Calculated properties

Crystal; Space group; Method; Remark; Mixing energy relative to RuAl and PtAl in the Pm-3m structure [meV atom⁻¹]
Ru5Pt3Al8 intermetallic; Pm-3m, No. 221; LDA; doubtful: it includes the strain energy of another functional's geometry; -131.7